First-principles data

Task: estimate the SOGGA result for a N_i (q = 0) center in CaFe2Al3 [Cmcm] (24-atom supercell).
Answer: density of states within about 0.4 eV of the Fermi level 0.633 states/eV per atom, spin polarisation near the Fermi level -21.25 %, net spin moment of the cell 9.689 μB and largest spin moment on one atom 1.388 μB

Task: estimate the GGA-PBEsol result for N substituting for C in ScZrSnC [P-6m2] (1 in 8).
Answer: density of states within about 0.4 eV of the Fermi level 0.333 states/eV per atom

Q: What does GGA-PBEsol give for a Ca_Sn (q = 0) center in Ca3Sn [P63/mmc] (24-atom supercell)?
A: The density of states within about 0.4 eV of the Fermi level is 0.724 states/eV per atom.

Q: What does GGA-PBEsol give for CuRu2PtZn [C2/c]?
A: The density of states within about 0.4 eV of the Fermi level is 1.062 states/eV per atom, the shear modulus (Hill average) is 80.73 GPa, the Young's modulus (Hill average) is 217.3 GPa, the highest zone-centre vibration of the computed cell is 256.1 cm⁻¹, the energy of mixing from Cu3PtZn and Ru3PtZn in the C2/c structure is 115.9 meV/atom and the Poisson's ratio (Hill average) is 0.346.

Task: estimate the rev-vdW-DF2 result for La5GeSe4 [I4/m].
Answer: density of states within about 0.4 eV of the Fermi level 0.446 states/eV per atom

Q: What does r²SCAN give for NbRu2Zn [Immm]?
A: The density of states within about 0.4 eV of the Fermi level is 0.775 states/eV per atom, the shear modulus (Hill average) is 88.31 GPa, the Young's modulus (Hill average) is 235.5 GPa, the Poisson's ratio (Hill average) is 0.333, the longitudinal speed of sound in a polycrystal is 5.850 km/s and the transverse speed of sound in a polycrystal is 2.926 km/s.

Q: What does r²SCAN give for a neutral C interstitial in Ru4Al3B2 [P4/mmm] (36-atom cell)?
A: The density of states within about 0.4 eV of the Fermi level is 0.259 states/eV per atom.

Task: estimate the GGA-PBEsol result for Rh2Ga5 [P-1].
Answer: density of states within about 0.4 eV of the Fermi level 0.238 states/eV per atom

Task: estimate the DFT-LDA result for PdAu14In [Amm2].
Answer: density of states within about 0.4 eV of the Fermi level 0.286 states/eV per atom

Task: estimate the GGA-PBEsol result for a V_Co (q = 0) center (14-fold site) in FeCo4Ga3 [R-3m] (32-atom supercell).
Answer: density of states within about 0.4 eV of the Fermi level 0.609 states/eV per atom, spin polarisation near the Fermi level -4.18 %, net spin moment of the cell 20 μB and largest spin moment on one atom 2.777 μB

Task: estimate the GGA-PBEsol result for L12 VNi3 [Pm-3m].
Answer: density of states within about 0.4 eV of the Fermi level 1.176 states/eV per atom, spin polarisation near the Fermi level 52.55 % and largest spin moment on one atom 0.846 μB

Q: What does r²SCAN give for Si8C7Ge [Pmm2]?
A: The density of states within about 0.4 eV of the Fermi level is 0.062 states/eV per atom.